DFT results

compound, system, theory, remark, shortest bond from adsorbate I to surface Si [Å]
adsorbed atomic I on Si-terminated Mo3Si(110) precovered with 17.0 × 10¹⁴ O atoms/cm², slab cell with a surface area of 1.35 nm², rev-vdW-DF2, the surface itself rearranges; the layer rearranges into a lower form than its reference; an adsorbed state may be short-lived; the layer has a lower arrangement that the search missed; the search may have missed a lower arrangement of the layer; may include a further rebuilding of the surface, 2.38